First-principles data

amorphous Si3N4 with 4.3 NH2 and 4.3 NH per nm², reaction C2H2N3* + H2O → triazole + OH* at a full inhibitor layer of 1,2,4-triazole (bound by triazole + NH2* → C2H2N3* + NH3; 3.4 per nm²), 1.16 nm² cell by HSE06-D3(BJ)//r2SCAN+rVV10 (remark: r2SCAN+rVV10 missed its lab check on layers' densities and losses; a higher saddle may lie on the way; a lower path may exist; its edge-sharing tetrahedra may be unusually reactive; one patch of a glass that a learned potential made; the slab has a lower form) → activation energy from the adsorbed state 2.43 eV, transition-state level, with the zero of energy at the separated reactants 1.75 eV
pristine (100) surface of TiN, reaction Co(iPr-amd)2 → C16H33CoN4* + H* (by C-H scission, with the H going to the surface's N; Co(iPr-amd)2 = bis(N,N'-diisopropylacetamidinato)cobalt), 1.78 nm² cell by RPBE//r2SCAN+rVV10 (remark: r2SCAN+rVV10 missed its lab check on barriers; the adsorbed molecule has a nearly broken bond) → activation energy from the adsorbed state 1.55 eV
aminated (001) facet of monoclinic HfO2 with bridge sites occupied by NH2 at 3.8 groups/nm² and OH at 3.8 groups/nm², reaction N-H* + MoO2Cl2 → N-MoO2Cl* + HCl, 1.06 nm² cell by ωB97M-V//r2SCAN+rVV10 (remark: r2SCAN+rVV10 missed its lab check on barriers; a higher saddle may lie on the way; the slab has a lower form) → activation energy from the adsorbed state 1.15 eV, transition-state level, with the zero of energy at the separated reactants -0.86 eV
α-cristobalite SiO2(101) with 4.9 Si-H per nm², reaction Mo(PhEt)2 → Mo(PhEt)* + PhEt (Mo(PhEt)2 = bis(ethylbenzene)molybdenum), 1.63 nm² cell by HSE06-D3(BJ)//r2SCAN+rVV10 (remark: r2SCAN+rVV10 missed its lab check on barriers; a lower path may exist; from a constrained structure, not a true saddle) → activation energy from the adsorbed state 2.54 eV, transition-state level, with the zero of energy at the separated reactants 1.78 eV
hydrogen-terminated silicon (110) surface with one H atom on each topmost Si, reaction Si-H* + Hf(NEtMe)4 → Si-NEtMe* + HfH(NEtMe)3 (Hf(NEtMe)4 = tetrakis(ethylmethylamido)hafnium), 1.25 nm² cell by r2SCAN+rVV10 (remark: this method missed its lab check on barriers; crowded by its periodic images; from a constrained structure, not a true saddle) → activation energy from the adsorbed state 1.42 eV
amorphous MoO3 surface bearing 4.1 OH groups per square nanometer, a model of the native oxide on Mo metal, reaction O-H* + Ru(PhEt)(Et-chd) → O-Ru(Et-chd)(PhEt·H)* (Ru(PhEt)(Et-chd) = (1-ethyl-1,4-cyclohexadiene)(ethylbenzene)ruthenium), 1.46 nm² cell by HSE06-D3(BJ)//r2SCAN+rVV10 (remark: r2SCAN+rVV10 missed its lab check on barriers; a higher saddle may lie on the way; a lower path may exist; one patch of a glass that a learned potential made) → activation energy from the adsorbed state 1.41 eV, transition-state level, with the zero of energy at the separated reactants -0.78 eV
amorphous Al2O3 with 7.2 OH per nm², reaction O-H* + SiHCl3 → O-SiCl3* + H2, 1.11 nm² cell by r2SCAN+rVV10 (remark: this method missed its lab check on barriers; a higher saddle may lie on the way; includes a surface proton's move; one patch of a glass that a learned potential made; other bonds change too; the slab has a lower form) → activation energy from the adsorbed state 0.66 eV
clean Cu(111), reaction Ru(PhEt)(Et-chd) → Ru(PhEt)* + Et-chd* (Ru(PhEt)(Et-chd) = (1-ethyl-1,4-cyclohexadiene)(ethylbenzene)ruthenium), 1.48 nm² cell by optB88-vdW//r2SCAN+rVV10 (remark: r2SCAN+rVV10 missed its lab check on barriers; a higher saddle may lie on the way; its electronic state is in doubt; the path was followed in a higher electronic state; the saddle covers only part of the step; the saddle may be that of another motion) → activation energy from the adsorbed state 0.93 eV, transition-state level, with the zero of energy at the separated reactants -0.18 eV